formula  symmetry  case  method  softest optical mode frequency at q = 0 (negative if unstable) [cm^-1]
cubic perovskite BaMoO3  -  -  PBE  134.4
CsYMoWO8  P3m1  -  CHGNet 0.3.0 (machine-learned potential)  23.98
CsCl-type AlPd  -  +0.8% strain applied along the [110] axis  PET-OMAD-S (machine-learned potential)  230.7
In7P6As  Cm  -  PET-MAD-S 1.6 (machine-learned potential)  50.31
TiNbVSi6  P2  -  PET-OMat-S (machine-learned potential)  137.8
HgGa2S4  I-4  at the lattice parameters of HgGa2Se4  PBE  40.06
Al4PAs2Sb  Cm  at the lattice parameters of Ga4PAs2Sb  GFN1-xTB (tight binding)  40.67
MgCu2HfO4  P-6m2  -  PET-OMat-S (machine-learned potential)  30.12
WSSe  P-6m2  -  rev-vdW-DF2  18.48
Ti2CO2  I-4m2  -  PBE+D3(BJ)  170.0
MgScAlO4  R3m  under an applied pressure of 4 GPa  PET-OMAD-S (machine-learned potential)  138.7
Ba3La2S6  I4/mmm  -  PET-OMAD-S (machine-learned potential)  -69.14
MoS2  -  two-dimensional (2D) nanosheet, ε = +3% along the shortest lattice translation, zero transverse strain  PW91  267.5
ordered Sn0.125Si0.375Ge0.5  Amm2  -  LDA  49.43
ordered Cd0.5Zn0.5S  P3m1  -  LDA  52.35
FeTeS  Pmn21  +6.75% shear, axes [001] and [100]  PBEsol  126.1